formula, symmetry, system, theory, remark, result
GaNb3Si5, P3121, -, r2SCAN meta-GGA, -, crystallographic density Dx 6.07 g/cm³; energy relative to the most stable decomposition products 26 meV per atom; cohesion energy 5.54 eV per atom; D(EF) 0.21 per eV per atom
CsY3Ru8Ge4Si2As2, P4/mmm, -, r2SCAN meta-GGA, -, volume 19.2 A^3/atom
AlO6Y3(1 1 0) slab, Cmc21, -, r2SCAN meta-GGA, -, ionization energy 5.36 eV
Th7Zr3O20, P-1, (001) surface, r2SCAN meta-GGA, -, specific surface energy 0.91 J/m^2
orthorhombic AgGaS2(0 1 0) slab, -, -, r2SCAN+rVV10, -, semilocal ionization energy 6.13 eV; CBM depth below vacuum (semi-local functional) 4.36 eV
BiNY2, P4/nmm, -, r2SCAN meta-GGA, -, crystallographic density Dx 7.11 g/cm³; energy relative to the most stable decomposition products 38 meV per atom; cohesion energy 5.33 eV per atom; D(EF) 0.06 per eV per atom
AgCdRe2Ti3, Cmmm, -, revTPSS, -, total magnetic moment per atom 0.00 μB per atom
Hf2KN4Ta, P63mc, -, r2SCAN meta-GGA, -, E_form -1.44 eV per atom
HoNi6PbPt24(1 0 0) slab, Pm, -, r2SCAN meta-GGA, -, specific surface energy 1.65 J/m^2
Ga7Hf2N10Na, P3m1, -, r2SCAN meta-GGA, -, E_form -0.92 eV per atom
NaP3Si2, C2/c, -, "derived from HSE06, and from the study of doping limits (r2SCAN, against HSE06's band edges)", -, width of the Fermi-level window between the doping limits 1.56 eV
Co3LaPt2, P6/mmm, -, r2SCAN meta-GGA, -, volume 16.8 A^3/atom
BePt5Ta, P4/mmm, -, r2SCAN meta-GGA, -, E_form -0.73 eV per atom
InAl4Sb4As, R3m, -, G₀W₀@r2SCAN (with r2SCAN's spin-orbit coupling added), -, calculated G0W0+SOC direct band gap 1.11 eV; calculated G₀W₀+SOC gap difference Eg(direct) − Eg(fundamental) 0.00 eV
AuGe7O48V16, P1, -, HSE06 hybrid DFT, the magnetic order is undecided, largest atom-resolved magnetic moment 0.77 μ_B; spontaneous magnetization 0.02 T; ferromagnetic stabilization energy relative to the lowest competing magnetic order -1 meV per magnetic atom
BiRu4ScTi2(1 1 0) slab, I4/mmm, -, RPBE, "on the TiRu side of (110), next to Ru and Ti", "dissociation barrier of adsorbed N2 (RPBE) 0.81 eV; N2 dissociation TS energy (RPBE) -0.21 eV; E_ads(dissociated N2, adjacent fragments, RPBE) -1.65 eV"